Computed values

The (100) surface of ScFe4As2 (space group P42/mnm) (6.9 Å film) was studied in MGGAC (remark: doubtful), where its workfunction equals 4.8 eV.
A thin film exposing the (010) face of In2ZnBa5 (film thickness ~7 Å, plane indexed on the ordered lattice, La replacing the outermost Ba atoms) was studied in HSE, where its workfunction equals 2.5 eV.
AlZnCuPd (110) (space group P4mm, No. 99) (film thickness 12.9 Å) was studied in r²SCAN, where its workfunction equals 4.8 eV.
Within HSE, CuPd3Pt2 (110) (space group P4/mmm, No. 123) (film thickness 3.9 Å) is found to have a workfunction of 5.2 eV.
A sheet of H2CoO2 (space group P-3m1) (2 layers) was studied in r²SCAN, where its workfunction equals 1.8 eV.
Within GGA-PBEsol, a thin film exposing the (100) face of Au8Pd2Y (film thickness ~7 Å, plane indexed on the ordered lattice, Ag replacing the outermost Au atoms) is found to have a workfunction of 4.7 eV.
Within GGA-PBEsol, the (110) surface of Mn2TiS4 (space group C2/m) (9.4 Å film) is found to have a workfunction of 5.0 eV.
Hf2N (010) (space group Pnnm, No. 58) (film thickness 13.6 Å) was studied in HSE, where its workfunction equals 3.7 eV.
Within HSE, GaZnFe4 (010) (space group C2/m, No. 12) (film thickness 4.0 Å) is found to have a workfunction of 4.5 eV.
A two-dimensional (2D) nanosheet of SnZrS2Te2 (space group Pm, No. 6) (3L) was studied in rVV10 (remark: doubtful), where its workfunction equals 5.7 eV.
The (100) surface of LaNiGe3 (space group I4mm) (4.4 Å film) was studied in GGA-PBEsol, where its workfunction equals 4.2 eV.
ZnCuAuRh (110) (space group F-43m, No. 216) (film thickness 8.5 Å) was studied in r²SCAN+D3(BJ)+SOC, where its workfunction equals 4.9 eV.
A two-dimensional (2D) nanosheet of VZrSe4 (space group P2/m, No. 10) (1L) was studied in r²SCAN+D3(BJ), where its workfunction equals 5.8 eV.
Within HSE03, PdPt4Fe5 (110) (space group P4/mmm, No. 123) (film thickness 7.6 Å) is found to have a workfunction of 4.6 eV.
Within r²SCAN, Ag2RhMg6 (10-10) (space group P-3m1, No. 164) (film thickness 8.0 Å) is found to have a workfunction of 3.7 eV.
Al2GaC (10-10) (space group P63/mmc, No. 194) (film thickness 10.6 Å) was studied in r²SCAN, where its workfunction equals 4.1 eV.